First-principles data

Q: What does r²SCAN+rVV10, against HSE06's band edges give for substitutional B on the C site in PbCN$_{2}$ (Pnma)?
A: The defect's deepest level, from the nearer band edge is 0.44 eV and the dopant acceptor level above the valence-band top is 0.44 eV.

Q: What does r²SCAN give for Y$_{2}$Sc$_{3}$Pd$_{4}$Si$_{6}$(123) surface (Immm)?
A: The work function is 4.0 eV.

Q: What does r²SCAN give for SrPb$_{3}$O$_{4}$(10-10) surface (P-62c)?
A: The surface energy is 0.3 J/m2.

Q: What does r²SCAN give for BiGa$_{31}$O$_{48}$(01-1) surface (P1)?
A: The surface energy is 1.2 J/m2.